First-principles data

crystal, system, functional, remark, "ΔE_removal at the most favorable site found, with any ligands drawn from the surface [eV]"
"Ir(100) slab, initially bare, with F surface coverage of 13.6 atoms per square nanometre", "removal of one surface atom as IrF4(g), periodic surface cell, 1.18 nm² in area", r2SCAN+rVV10, not checked against measurements; an upper bound, 3.51